Q: What does TASK give for an O vacancy near the interface of amorphous HfO2 on amorphous InGa3Zn2O8 (1.4 Å into the amorphous InGa3Zn2O8 from interface 1) (remark: one site in one model; one charge is only metastable; the glass itself may hold the carrier; includes a wider rearrangement of the stack; a lower structure may be missing; the same calculation in HSE06 missed its lab check)?
A: The transition level above valence band of amorphous InGa3Zn2O8 (+2/0) is 3.59 eV.